| Formula | Symmetry | System | Functional | Average volume per atom [A^3/atom] |
|---|---|---|---|---|
| Mo1 Te4 Ti1 | P-6m2 | - | rev-vdW-DF2 | 26.1 |
| Cd1 Sb2 | Pna21 | - | PBEsol | 35.0 |
| beta-cobalt monoaluminide | - | - | vdW-DF-cx | 11.5 |
| ordered Ta0.5Nb0.5SbO5 | Pm | +2.4% (001) biaxial strain | PET-MAD-S 1.6 (machine-learned potential) | 14.1 |